Calculations on Au4Zn5 [C2/m] with r2SCAN yield a N_5d(E_F) of Au in states/(eV·Au atom) of 0.061 and a N_3d(E_F) of Zn in states/(eV·Zn atom) of 0.004. With r2SCAN, we obtain for AgAuYZn [F-43m, No. 216] a N_4d(E_F) of Y in states/(eV·Y atom) of 1.22, a N_4d(E_F) of Ag in states/(eV·Ag atom) of 0.061, a N_5d(E_F) of Au in states/(eV·Au atom) of 0.083 and a N_3d(E_F) of Zn in states/(eV·Zn atom) of 0.007. With r2SCAN, we obtain for Pd2Pt2Zn [Immm] a N_4d(E_F) of Pd in states/(eV·Pd atom) of 1.28, a N_5d(E_F) of Pt in states/(eV·Pt atom) of 0.92 and a N_3d(E_F) of Zn in states/(eV·Zn atom) of 0.011. Calculations on Ga3InLa2Pd4 [P-4m2, No. 115] with r2SCAN yield a N_5d(E_F) of La in states/(eV·La atom) of 0.93, a N_4f(E_F) of La in states/(eV·La atom) of 0.10, a N_4d(E_F) of Pd in states/(eV·Pd atom) of 0.24, a N_5s(E_F) of In in states/(eV·In atom) of 0.042, a N_5p(E_F) of In in states/(eV·In atom) of 0.61 and a N_4s(E_F) of Ga in states/(eV·Ga atom) of 0.061. Calculations on BNbV [I4/mmm, No. 139] with r2SCAN yield a N_4d(E_F) of Nb in states/(eV·Nb atom) of 0.48, a N_3d(E_F) of V in states/(eV·V atom) of 0.63 and a N_2p(E_F) of B in states/(eV·B atom) of 0.13. Calculations on Bi2Cu2LaO4Se2 [I4/mmm, No. 139] with r²SCAN+rVV10 yield a N_4p(E_F) of Se in states/(eV·Se atom) of 0.60. Calculations on Sc2Pt9Ge [P4/mmm] with r2SCAN yield a N_3d(E_F) of Sc in states/(eV·Sc atom) of 0.14, a N_5d(E_F) of Pt in states/(eV·Pt atom) of 0.64, a N_4s(E_F) of Ge in states/(eV·Ge atom) of 0.013 and a N_4p(E_F) of Ge in states/(eV·Ge atom) of 0.12. Calculations on NiPdSnY [F-43m, No. 216] with r2SCAN yield a N_4d(E_F) of Y in states/(eV·Y atom) of 0.50, a N_3d(E_F) of Ni in states/(eV·Ni atom) of 0.76, a N_4d(E_F) of Pd in states/(eV·Pd atom) of 0.30, a N_5s(E_F) of Sn in states/(eV·Sn atom) of 0.030 and a N_5p(E_F) of Sn in states/(eV·Sn atom) of 0.49. With r2SCAN, we obtain for GaTi5Zn4 [P4/mmm, No. 123] a N_3d(E_F) of Ti in states/(eV·Ti atom) of 0.74, a N_3d(E_F) of Zn in states/(eV·Zn atom) of 0.014, a N_4s(E_F) of Ga in states/(eV·Ga atom) of 0.013 and a N_4p(E_F) of Ga in states/(eV·Ga atom) of 0.14. Calculations on AlPt7Si2 [I4/mmm, No. 139] with r2SCAN yield a N_5d(E_F) of Pt in states/(eV·Pt atom) of 0.30, a N_3p(E_F) of Al in states/(eV·Al atom) of 0.17 and a N_3p(E_F) of Si in states/(eV·Si atom) of 0.21. Calculations on HoAu4 [I4/m] with r2SCAN yield a N_5d(E_F) of Ho in states/(eV·Ho atom) of 0.58 and a N_5d(E_F) of Au in states/(eV·Au atom) of 0.052. With r2SCAN, we obtain for HfTa3Mn4 [P4/mmm] a N_5d(E_F) of Hf in states/(eV·Hf atom) of 0.17, a N_5d(E_F) of Ta in states/(eV·Ta atom) of 0.13 and a N_3d(E_F) of Mn in states/(eV·Mn atom) of 0.83.